Computed values

[PBEsol on r2SCAN+rVV10 geometries] a free-standing (-111) film of 5 cation layers cut from monoclinic (P21/c) HfO2, with 1 × (O replaced by 2 F) on each face per 44 Å² cell (remark: not checked against measurements): specific surface energy (mean of both faces, relative to the crystal and free HF and H2O at 0 K) = 0.35 J m-2, total energy referenced to the monoclinic (P21/c) bulk crystal and isolated HF and H2O at T = 0 K = 95.2 meV per cation, ΔE_rxn per O exchanged for 2 F (clean-slab reference, HF consumed, H2O formed, negative if favored) = -2.252 eV, magnitude of the vacuum-level step across the film = 0.00 eV
[LDA on r2SCAN+rVV10 geometries] freestanding (110)-oriented Hf0.5Zr0.5O2 thin film 8 cation layers thick, cut from the ferroelectric orthorhombic Pca2_1 phase, polar axis c, Hf and Zr in alternate planes, bare (remark: not checked against measurements): specific surface energy (mean of both faces) = 1.78 J m-2, relative energy ΔE referenced to monoclinic P21/c bulk = 556.3 meV per cation, energy of the parent bulk crystal relative to the bulk monoclinic (P21/c) phase = 43.9 meV per cation, magnitude of the vacuum-level step across the film = 0.01 eV
[r2SCAN+rVV10] substrate-free ZrO2 film 8 cation layers thick, cut parallel to the (-101) plane of the monoclinic P21/c crystal, at +1.5% biaxial strain, bare (remark: not checked against measurements): specific surface energy (mean of both faces, relative to the equally strained crystal) = 1.57 J m-2, energy above the unstrained bulk P21/c phase = 464.3 meV per cation, E_bulk(parent crystal, same strain) − E_bulk(monoclinic P21/c, unstrained) = 17.3 meV per cation, magnitude of the vacuum-level step across the film = 0.00 eV